Crystal & Space group & Functional & L* (CIELAB colour) & Colour parameter a* & CIELAB b* & CIELAB chroma \\
\hline
Sc$_2$GaSb & Cmcm & r2SCAN meta-GGA & 74 & -1 & 6 & 6 \\
SrAu$_2$GaSn & P4/nmm & r2SCAN meta-GGA & 84 & -2 & 11 & 11 \\
Ag2SbTe3 & Immm & r²SCAN+rVV10 & 81 & -2 & -4 & 4 \\
Sc$_6$MoBi$_2$ & P$\bar{6}$2m & r2SCAN meta-GGA & 73 & 6 & -1 & 6 \\
Mg3PtAl3Si2 & P-62m & r2SCAN meta-GGA & 81 & 3 & 4 & 5 \\
Y2ZnGa3 & Fmmm & r2SCAN meta-GGA & 72 & 1 & -5 & 5 \\
CaNi$_4$As$_3$ & P4/mmm & r2SCAN meta-GGA & 73 & 1 & 4 & 4 \\
NbNi3Zn2 & P4/mmm & r2SCAN meta-GGA & 80 & 2 & 5 & 6 \\
GaSn & Pm$\bar{3}$m & r2SCAN meta-GGA & 96 & -1 & -1 & 1 \\
CaEuFeNbO$_6$ & F$\bar{4}$3m & r²SCAN+U & 45 & 4 & -1 & 5 \\
YMg$_2$GeN & P4/mmm & r2SCAN meta-GGA & 71 & -1 & -4 & 4 \\
CaAgTl & P-6m2 & r2SCAN meta-GGA & 83 & -5 & -3 & 6 \\
Mn$_3$Ir & Pmmn & r2SCAN meta-GGA & 77 & 1 & 0.00 & 1 \\
Ca9Sb3N2 & P-3m1 & r²SCAN+rVV10 & 52 & 5 & -19 & 19 \\
Nb$_4$SnC$_2$Te & P$\bar{6}$m2 & r2SCAN meta-GGA & 78 & 4 & 5 & 6 \\
LaPtIn$_4$ & Cmcm & r2SCAN meta-GGA & 82 & 1 & 3 & 3 \\
BaRhSn & P2$_1$/c & r2SCAN meta-GGA & 73 & 1 & 3 & 3 \\
La$_3$Pt$_2$Au$_3$ & Cmcm & r2SCAN meta-GGA & 71 & 4 & -1 & 4 \\
Ba$_2$Pd$_2$Bi$_3$ & Cmcm & r²SCAN+rVV10 & 73 & 0.00 & 6 & 6 \\
TaPd$_{14}$Cu & P4/mmm & r2SCAN meta-GGA & 84 & 1 & 3 & 3 \\
Mg$_2$Zr$_2$Zn & I4/mmm & r2SCAN meta-GGA & 79 & 2 & 2 & 2 \\
La5ZnGa4 & P4/mmm & r2SCAN meta-GGA & 83 & -4 & 0.00 & 4 \\
PdCu$_3$Au$_7$ & P3m1 & r2SCAN meta-GGA & 82 & 2 & 5 & 5 \\
Ni5PtSn2 & I4/mmm & r2SCAN meta-GGA & 84 & -1 & 11 & 11 \\